Simulation summary

formula	space group	system	theory	energy in RPBE above the mixture of its competing phases [meV per atom]
SmAg4In intermetallic	F-43m	compare: mixture	RPBE against the same mixture	8
magnesium cadmium sulfide (Mg3CdS4)	Pmn2_1	compare: mixture	RPBE against the same mixture	-22
thallium mercury selenide (Tl2Hg3Se4)	C2/c	compare: mixture	RPBE against the same mixture	-5
rubidium nickel oxide (Rb9Ni8O17)	Imm2	compare: mixture	RPBE against the same mixture	32
barium beryllium silicide (BaBeSi)	P6_3/mmc	compare: mixture	RPBE against the same mixture	127
Au4BrCl3	Pmm2	compare: mixture	RPBE against the same mixture	-5
potassium lithium cadmium sulfide (K8Li8Cd3S11)	I-4m2	compare: mixture	RPBE against the same mixture	40
sodium silver titanium fluoride (NaAgTiF6)	P-31c	compare: mixture	RPBE against the same mixture	19
Mg5Ir2Pt intermetallic	I4_1/amd	compare: mixture	RPBE against the same mixture	49
chromium(III) oxychloride	Pmmn	compare: mixture	RPBE against the same mixture	8
Cd(OH)Cl·4H2O	P1	compare: mixture	RPBE against the same mixture	10
iron trialuminide	P4_2/mnm	compare: mixture	RPBE against the same mixture	-22
CeNiAl intermetallic	P-62m	compare: mixture	RPBE against the same mixture	-88
Os2TiGa intermetallic	Fm-3m	compare: mixture	RPBE against the same mixture	92
tetragonal MnCuAs	P4/nmm	compare: mixture	RPBE against the same mixture	72
C-type aluminum metaphosphate	-	compare: mixture	RPBE against the same mixture	-52
W3Ni3C	Fd-3m	compare: mixture	RPBE against the same mixture	66
lanthanum yttrium oxide	R3c	compare: mixture	RPBE against the same mixture	23
cesium zirconium chloride (Cs3Zr2Cl9)	R-3c	compare: mixture	RPBE against the same mixture	20
ScNi2Ga	Fm-3m	compare: mixture	RPBE against the same mixture	19
LiErRh2 intermetallic	Fm-3m	compare: mixture	RPBE against the same mixture	47
B2Be6O9	P2_1	compare: mixture	RPBE against the same mixture	59
Na6O8Si2	P1	compare: mixture	RPBE against the same mixture	79
AlB2-type tantalum diboride	-	compare: mixture	RPBE against the same mixture	57
I4Na4SSr	Pmmn	compare: mixture	RPBE against the same mixture	38
Co2O2(SO4)·2H2O	I-4	compare: mixture	RPBE against the same mixture	-12
lanthanum gold antimonide (La3Au3Sb4)	I-43d	compare: mixture	RPBE against the same mixture	-56
nickel zinc germanide (NiZnGe)	F-43m	compare: mixture	RPBE against the same mixture	50
lithium tin fluoride (LiSnF3)	R3m	compare: mixture	RPBE against the same mixture	0.0
palladium triphosphide	Im-3	compare: mixture	RPBE against the same mixture	73
tungsten cobalt phosphide (WCoP)	Pnma	compare: mixture	RPBE against the same mixture	-10
calcium iridium zinc germanide (CaIr4Zn2Ge2)	I4/mmm	compare: mixture	RPBE against the same mixture	44